- InGaSeTe (#156): r2SCAN+D3(BJ) lattice constant a 4.042 Å, unit-cell parameter c 25.41 Å
- Mg$_6$VZnO$_8$ (#123): HSE06 hybrid DFT lattice constant a 4.236 Å, unit-cell parameter c 8.442 Å
- TiS$_3$ (#11), $\mathrm{Te_{S}}$ center (site 2 of 3), 1-in-24 replacement: r2SCAN+D3(BJ) lattice constant a 4.997 Å, unit cell dimension b 3.412 Å, unit-cell parameter c 8.892 Å, d$_{avg}$ (doped site to nearest atom) 2.369 Å, change in average atomic volume 2.225 %
- L12-ordered Fe$_3$Pt, $\mathrm{Pd_{Fe}}$ center, 1-in-24 replacement: DFT (PBEsol) lattice constant a 3.686 Å, mean dopant–neighbour distance over the 12 closest atoms 2.635 Å, change in average atomic volume 1.009 %